Computed values

At the SevenNet-0 (machine-learned potential) level, GaZn5Zr (P4/mmm) (remark: doubtful: it relaxed to a cell whose proportions differ from the given one's by over 8%) shows a C44 of 17.93 GPa and a ν (Hill average) of 0.409.
According to DFT (PBEsol), AuPd2Sc3 (P4/mmm) has a V/N of 17.9 Å³/atom.
At the hybrid DFT (HSE06) level, Ga6AuLa (P4/mmm) (at 5 GPa) shows a V/N of 18.8 Å³/atom.
At the DFT (r2SCAN) level, Ga6La (P4/mmm) shows a formation energy from the elements of -0.41 eV/atom.
At the DFT (r2SCAN) level, Al2In2PSb3 (P-4m2) shows a lattice parameter a of 4.382 Å, a c of 12.42 Å, a density ρ of 4.733 g/cm3 and a mean nearest-neighbor separation of 2.645 Å.
At the MACE-MPA-0 (machine-learned potential) level, Al2Mn2Ge (P-3m1) shows a shear modulus (VRH average) of 54.24 GPa, an aggregate Young's modulus Y (VRH) of 138.0 GPa, a C11 of 175.4 GPa, a C12 of 95.63 GPa, a C13 of 37.31 GPa and a C33 of 216.9 GPa.
At the rev-vdW-DF2 level, MgB2GeN4 (I-42m) (-2.4% uniaxial strain along [100]) shows a strain energy of 3.685 meV/atom and a uniaxial tensile stress (negative in compression) of -5.341 GPa.
At the PET-OMat-S (machine-learned potential) level, HgMgSi2As4 (I-4) shows a K_0 of 58 GPa.